F-modified hydroxylated m-HfO2(-111) (2.3 terminal + 2.3 bridging OH/nm², 4.6 OH/nm² replaced by F), recoil ejection of HfF from the surface, outward normal kick, whole HfF moiety with shared ligands, anchored by 5 Hf-O, 1 Hf-F and 1 F-Hf bonds, Hf 1.19 Å below the highest atom, 1.31 nm² cell, 0 K / r2SCAN / mean Bader charge of the F bonded to it (before the kick): -0.77 e / mean Bader charge of the Hf bonded to it (before the kick): 2.66 e / mean Bader charge of the O bonded to it (before the kick): -1.30 e